Relaxed structures from a DFT study of the aqueous cleavage of the Sn-O bond of Sn(OH)3-OSn(OH)3 (a cluster model of SnO2) by two HF; 3 further explicit waters, its parts already together

They can include metastable forms and fragments. Learned potentials proposed many of the starting structures.

The products' complex (2 F, 14 H, 10 O and 2 Sn atoms, singlet), relaxed in B3LYP-D4 in a continuum of water:
28
pbc="F F F"
O -3.039 0.082 -1.632
Sn -1.156 0.79 -1.375
O -0.352 -1.228 -1.502
O -0.768 1.24 -3.312
O 0.721 1.46 -0.894
Sn 1.88 -1.328 1.792
O -0.283 -1.214 1.862
O 1.81 -0.726 3.71
O 1.884 0.742 1.195
F 3.89 -1.396 1.764
F 1.712 -3.288 2.209
O 1.782 -1.67 -0.215
O -1.425 0.679 0.659
O -1.889 2.929 -1.147
H -3.308 0.119 -2.564
H -2.537 3.067 -0.435
H -1.492 0.96 -3.894
H -0.724 -2.03 1.571
H 2.708 -0.667 4.074
H 1.391 1.027 0.31
H 2.156 -2.534 -0.45
H -0.996 -1.925 -1.291
H -0.747 -0.428 1.351
H 0.508 -1.425 -0.957
H 1.317 1.477 -1.659
H -2.368 0.623 0.884
H 1.611 1.356 1.897
H -2.287 3.307 -1.951
